DFT results

Crystal  Case  Method  Remark  Result
clean Si(111)-2×2 with adatoms  reaction BCl3(g) → BCl2* + Cl* (dissociative adsorption; BCl2 goes to the Si rest atom and Cl to the Si adatom) at an adatom and the nearest rest atom (bare Si and bare Si), lateral cell size 1.54 nm²  r2SCAN+rVV10  -  TS bond length of the new B-Si bond 2.06 angstrom; TS bond length of the new Cl-Si bond 2.48 angstrom; saddle-point distance R(B···Cl) of the bond broken in the reaction 2.10 angstrom
clean (110) surface of tungsten  reaction [C4H4S]* + Mo(CO)6 → [C4H4S]Mo(CO)5* + CO at a full inhibitor layer of thiophene (bound by thiophene → C4H4S*; 2.7 per nm²), A = 1.48 nm², P = 10 Pa  transition-state theory on rev-vdW-DF2//r2SCAN+rVV10  not checked against measurements; from a constrained structure, not a true saddle; other bonds change too; the top may be a constrained point on the way into the layer; with estimated vibrations  log10 of the back-reaction rate constant in s⁻¹ at 250 °C -9.4